First-principles data

Within r²SCAN+rVV10, MoO2Br2 adsorbed on a full inhibitor layer of (dimethylamino)trimethylsilane (bound by SiMe3(NMe2) → SiC5H14N* + ½ H2; 2.0 per nm²) on bare tungsten(110) (1.48 nm² supercell) is found to have a shortest distance from the molecule's Mo to the surface's W of 2.53 Å, a height of the precursor's Mo above the undisturbed layer's top heavy atom of -2.9 Å and a net Bader charge of the adsorbed molecule of -2.58 e.